Simulation summary

According to r2SCAN meta-GGA, orthorhombic CuNa2P (Pnma) has a magnetization M of 0.00 Bohr magnetons per atom.
At the HSEsol level, orthorhombic N4Sc2W (Pnma) shows a magnetization M of 0.00 Bohr magnetons per atom.
According to r2SCAN+rVV10, orthorhombic CsKSe2 (Pmmn) has a magnetization M of 0.00 Bohr magnetons per atom.
According to r2SCAN+rVV10, monoclinic Co3S5Tl (C2/m) has a magnetization M of 0.00 Bohr magnetons per atom.
At the r2SCAN meta-GGA level, tetragonal N15Sc13 (I4mm) shows a magnetization M of 0.00 Bohr magnetons per atom.
According to r2SCAN meta-GGA, hexagonal Au5Ba (P6/mmm) has a magnetization M of 0.00 Bohr magnetons per atom.
At the r2SCAN+rVV10 level, monoclinic Co4CuPd2Te12 (C2/m) shows a magnetization M of 0.00 Bohr magnetons per atom.
According to r2SCAN meta-GGA, monoclinic CuN3Si2 (Cc) has a magnetization M of 0.00 Bohr magnetons per atom.
According to r2SCAN meta-GGA, Ir7Si17 (Fm-3m) has a magnetization M of 0.00 Bohr magnetons per atom.
According to r2SCAN+rVV10, rhombohedral BiSn (R3m) has a magnetization M of 0.00 Bohr magnetons per atom.
At the r2SCAN meta-GGA level, HfNbSi (I4/mmm) shows a magnetization M of 0.00 Bohr magnetons per atom.
According to HSE06 hybrid DFT, monoclinic Al4Ge3O12 (C2/m) has a magnetization M of 0.00 Bohr magnetons per atom.
According to r2SCAN+rVV10, Ag2SiTeO6 (R3) has a magnetization M of 0.00 Bohr magnetons per atom.
According to r2SCAN+U, tetragonal CuMg28MnO32 (P4/mmm) (remark: the magnetic order is undecided) has a magnetization M of 0.03 Bohr magnetons per atom.
According to r2SCAN+rVV10, tetragonal CoS2 (P4_2/nmc) has a magnetization M of 0.00 Bohr magnetons per atom. Measurements on CoS2 (Pa-3) find a saturation moment per atom of 0.31 μB.
At the r2SCAN+rVV10 level, hexagonal Si7Sn (P6_3mc) shows a magnetization M of 0.00 Bohr magnetons per atom.
At the r2SCAN meta-GGA level, tetragonal CaGaNi (P4/nmm) shows a magnetization M of 0.00 Bohr magnetons per atom.
At the r2SCAN meta-GGA level, CaGe2O5 (Pbam) shows a magnetization M of 0.00 Bohr magnetons per atom.
At the r2SCAN meta-GGA level, orthorhombic CsCu2Te4V (Pma2) shows a magnetization M of 0.00 Bohr magnetons per atom.
According to r2SCAN+rVV10, Si2O3Cl2 (R-3) has a magnetization M of 0.00 Bohr magnetons per atom.
At the r2SCAN meta-GGA level, rhombohedral CuIn15O24 (R-3) (remark: the magnetic order is undecided) shows a magnetization M of 0.05 Bohr magnetons per atom.
According to r2SCAN+rVV10, Tl4TiO4 (P42/n) has a magnetization M of 0.00 Bohr magnetons per atom.
At the r2SCAN meta-GGA level, rhombohedral H3N2Sc3 (R-3m) shows a magnetization M of 0.00 Bohr magnetons per atom.
According to HSE06 hybrid DFT, trigonal As2DyK3O8 (P-3m1) (remark: 4f moments left out) has a magnetization M of 0.00 Bohr magnetons per atom.
At the r2SCAN+rVV10 level, rhombohedral CsIn7Sc6Te14 (R-3) shows a magnetization M of 0.00 Bohr magnetons per atom.
At the r2SCAN meta-GGA level, tetragonal Al5LiTe8 (P-42m) shows a magnetization M of 0.00 Bohr magnetons per atom.
According to r2SCAN meta-GGA, monoclinic Ba2N2O2W (C2/m) has a magnetization M of 0.00 Bohr magnetons per atom.
At the r2SCAN meta-GGA level, triclinic Se19Ta14Te7 (P1) shows a magnetization M of 0.00 Bohr magnetons per atom.
According to r2SCAN meta-GGA, monoclinic Ca2Li2SiTe (P2_1/c) has a magnetization M of 0.00 Bohr magnetons per atom.
According to r2SCAN meta-GGA, orthorhombic In3Pt (Cmcm) has a magnetization M of 0.00 Bohr magnetons per atom.
According to r2SCAN meta-GGA, tetragonal Ga4HfTiW (I-4m2) has a magnetization M of 0.00 Bohr magnetons per atom.
At the DFT (PBEsol) level, CrB-type ScSi (Cmcm) shows a magnetization M of 0.00 Bohr magnetons per atom.